## Ti4GeSi (I422)
PET-OMat-S (machine-learned potential) results
V/N: 16.0 Å³/atom